diamond cubic Si [Fd-3m], interstitial C next to interstitial H, charge -1, C1 symmetry, atom: the defect's H, with 1 C as neighbours
functional: r2SCAN meta-GGA
on-site force constant (stiffest axis, with all other atoms held): 29.5 eV/Å²
on-site force constant (middle axis, with all other atoms held): 4.09 eV/Å²
on-site force constant (softest axis, with all other atoms held): 3.17 eV/Å²
harmonic zero-point energy with H less that with D: 85 meV

alpha-quartz O2Si, P_Si-N_O, charge +1, C1 symmetry, atom: the defect's P, with 3 O and 1 N as neighbours
functional: r2SCAN meta-GGA
on-site force constant (stiffest axis, with all other atoms held): 64.7 eV/Å²
on-site force constant (middle axis, with all other atoms held): 60.7 eV/Å²
on-site force constant (softest axis, with all other atoms held): 53.9 eV/Å²